Computed values

The (10-10) face of Ti3Nb3GeSi2 (P-62m) (17.7 Å thick layer) was studied in HSE06 hybrid DFT, where its calculated bandgap equals 0.00 eV.
The (11-20) face of HfZrB4 (P6/mmm) (7.9 Å thick layer) was studied in r²SCAN+SOC, where its calculated bandgap equals 0.00 eV.
La6PtSe3S2 (P-1) was studied in HSE06 hybrid DFT, where its electronic density of states near the Fermi level (within about 0.4 eV) equals 0.453 states/eV per atom.
Within r2SCAN meta-GGA, Tl substituting for In (site 2 of 3) in Ba2Pd3AgIn4 (C222) (1 in 12) is found to have an electronic density of states near the Fermi level (within about 0.4 eV) of 0.546 states/eV per atom.
Within PET-OMat-S (machine-learned potential), W4CoCuAl10 (P4/mmm) is found to have an elastic constant C44 of 93.73 GPa and a νH of 0.242.
The (110) face of MgLaNiAl (Cmc2_1) (4.0 Å thick layer) was studied in r²SCAN+rVV10, where its electronic density of states near the Fermi level (within about 0.2 eV) equals 0.834 states/eV per atom.
Within PBEsol+DMFT, MnAuZn2 (I-4m2) is found to have a largest screened d-shell local moment in the paramagnetic phase of 3.310 μB and a largest instantaneous d-shell magnetic moment of 3.461 μB.
A free-standing 2D crystal of BaSe2O5 (barium pyroselenite) (C2/c) (2 layers thick) was studied in PBEsol+D3, where its conduction band minimum below the vacuum level equals 2.91 eV.
The (101) face of Ba8Mg (I4/mmm) (9.0 Å thick layer) was studied in r2SCAN meta-GGA, where its electronic density of states near the Fermi level (within about 0.2 eV) equals 1.633 states/eV per atom.
The (0001) face of Nb4W3 (R-3m) (6.5 Å thick layer) was studied in HSE06 hybrid DFT, where its WF equals 4.04 eV.
A (010) surface slab of Ba2Ag2Sn (~13 Å thick, indexed on the ordered crystal's axes, outermost Ag replaced by Zn) was studied in HSE06 hybrid DFT (remark: doubtful: this k-mesh is coarse for a metal), where its WF equals 2.63 eV.
S at the O position (site 3 of 3) in LaFe3B4O12 (R32) (4.17% S doping) was studied in optB88-vdW (remark: not the ground state), where its net spin magnetization integrated over the cell equals 30 μB and its largest single-site spin moment (m_max) equals 4.091 μB.
Within HSE06 hybrid DFT, the (11-20) face of SrCoAsO6 (P312) (7.3 Å thick layer) is found to have a largest single-site spin moment (m_max) of 1.176 μB.
Within r²SCAN+D3(BJ), the (010) surface of Ti2Se3 (P21/m) (7.0 Å film) is found to have a surface energy of 0.98 J/m2.
Within HSE06 hybrid DFT, a neutral Au-on-Pd antisite in Pd6AuSn12 (R-3) (38-atom cell) (remark: doubtful) is found to have an electronic density of states near the Fermi level (within about 0.4 eV) of 0.421 states/eV per atom.
CrNi5Cu2 (I4/mmm) was studied in DFT (PBEsol), where its electronic density of states near the Fermi level (within about 0.4 eV) equals 1.173 states/eV per atom, its spin polarization ratio near the Fermi energy equals 17.85 % and its largest single-site spin moment (m_max) equals 1.069 μB.